Computed values

compound  symmetry  theory  result
orthorhombic Ba1 Ca1 Mn1 Se3  Cmcm  r2SCAN+rVV10  hole mass along the b-axis 2.1 m0; hole mass parallel to the c-axis 2.5 m0; a-axis hole effective mass 13 m0
monoclinic Cl9 Cu1 Mn2 Tl3  C2/m  r2SCAN+U  hole effective mass m<sub>h</sub>* at 6° to the [10−1] axis 0.75 m0; hole effective mass m<sub>h</sub>* at 15° to the [101] axis 2.2 m0; hole mass along the b-axis 4.8 m0
trigonal Ba1 Cd1 F6 Ni1  P-31c  r2SCAN+U  effective mass of holes in the a–b plane 47 m0
orthorhombic H4 Ir1 Li3  Cmcm  r²SCAN  a-axis hole effective mass 0.093 m0; hole mass parallel to the c-axis 17 m0; hole mass along the b-axis 25 m0